DFT results

Within r²SCAN, Mg$_2$TiFeRh$_4$ in P4/mmm is found to have an average imaginary part of the interband relative permittivity (800–2500 nm) of 38.

Within r²SCAN+rVV10 shifted to the HSE06 gap, Rb$_4$P$_2$S$_6$ in P2$_1$/c is found to have a direct-transition absorption onset at α = 1 × 10⁴ cm⁻¹ of 4.29 eV, a computed offset of the absorption onset above the band gap of 0.23 eV, a direct-transition absorption onset at α = 10 × 10⁴ cm⁻¹ of 4.60 eV, an α at 589 nm (direct transitions only) of 0.00 per μm and a photovoltaic efficiency limit of a 0.5 μm film from direct optical transitions of 0.0 %.